[PBEsol] zirconium(IV) sulfide (Pca2₁), +1.5% strain applied along the [100] axis: hole eff. mass (directional harmonic avg.) = 0.336 m_e, total energy per atom referenced to zero strain = 1.977 meV/atom, σ (uniaxial, tension positive) = 2.175 GPa
[PBEsol] HfNiGeSi (Pmn21), +1.2% biaxial strain in the (010) plane: a-axis lattice constant = 3.926 angstrom, lattice parameter b = 5.644 angstrom, c lattice constant = 5.353 angstrom, mass density = 9.462 g cm⁻³, average nearest-neighbour interatomic distance = 2.451 angstrom, d_min(Ni–first shell) = 2.342 angstrom